r2SCAN run on BaSi₃ (I4/mmm, No. 139), without spin polarization finished: E_f = -0.2 eV per atom
HSE06 run on C₂Cd₃I₄Se₂ (Pm, No. 6) finished: calculated direct band gap = 2.66 eV, ρ_calc = 3.62 g/cm³
r2SCAN run on austenitic FeGaNi₂ finished: E_f = -0.2 eV per atom
r2SCAN run on BePTi (Pnma, No. 62) finished: bulk modulus B = 146 GPa
r2SCAN run on CaH₄K₂ (I4/mmm, No. 139) finished: V/N = 20 Å³ per atom
r2SCAN+rVV10 run on Br₅Cs₂La (P2₁/m, No. 11) finished: ρ_calc = 4.03 g/cm³, E_compound − E_competing phases = 50 meV atom⁻¹, atomisation energy per atom = 3.82 eV per atom
r2SCAN+U run on F₄MnPd (P2/c, No. 13) finished: magnetic moment = 0.5 μB/atom
r2SCAN run on IrO₄Rb₂ (I4/mmm, No. 139) finished: V/N = 16 Å³ per atom